First-principles data

tetragonal Re2WMoO12 [P4mm, no. 99], +1.6% biaxial strain in the (001) plane by DFT-PBEsol => cell length a 5.401 Å, unit-cell parameter c 7.518 Å, theoretical density 6.392 g/cc, ⟨dNN⟩ 1.880 Å, distance from tungsten to the closest atom in its first coordination shell 1.891 Å, longest W–X distance (X = first-shell neighbor) 1.928 Å
tetragonal Re3Mn3In2C2 [P-4m2, no. 115], -1.5% biaxial strain in the (001) plane by MACE-MPA-0 (machine-learned potential) (remark: not the ground state) => ΔE vs. the undeformed cell 6.977 meV per atom, average in-plane normal stress (+ tensile, − compressive) -5.756 GPa
tetragonal WVO4 [I-4m2, no. 119], started as I-4m2 by LAK (remark: doubtful: it includes the strain energy of another functional's geometry) => enthalpy of formation -2.4 eV per atom
monoclinic Sc2GaAl2Sb5 [Cm, no. 8] by DFT-PBEsol => volume per atom 31 Å³/atom
trigonal GaAlCO [P3m1, no. 156] by DFT-PBEsol => minimum optical phonon frequency ω_min at the Γ point (imaginary modes negative) 154.4 1/cm
4H-germanium, -2% biaxial strain in the (0001) plane by DFT-PBEsol => minimum optical phonon frequency ω_min at the Γ point (imaginary modes negative) 46.58 1/cm
nevskite (bismuth monoselenide) [P-3m1, no. 164] by PBE+D3(BJ) => enthalpy of formation -0.3 eV per atom [experimental value: formation enthalpy = -48.1 kJ/mol (298.15 K, direct synthesis calorimetry)]
monoclinic Au3Ag4In5 [Cm, no. 8], -1.5% biaxial strain in the (010) plane by SevenNet-0 (machine-learned potential) => volume per atom 21 Å³/atom